HISS predicts that F_O in a-InGaZnO₄ (cooling rate 270 K/ps) (at an O position whose bonds measured 1.87 and 1.98 Å to Zn and 2.08 and 2.22 Å to In before the defect was created) (remark: a learned potential made the glass; not checked against measurements; one site in one model; includes a lasting rearrangement of the glass) has an E_c − ε(+/−) of -0.45 eV.